Simulation summary

Crystal; Symmetry; Theory; D_calc [g/cm^3]; Formation energy with respect to competing phases [meV/atom]; Cohesive energy (E_coh) [eV atom⁻¹]
sodium manganese orthosilicate; Pc, No. 7; DFT (r2SCAN); 3.08; -5; 5.07